Calculated properties

WC-type TaAs / PET-MAD-S 1.6 (machine-learned potential) / atomic volume: 17.3 Å^3/atom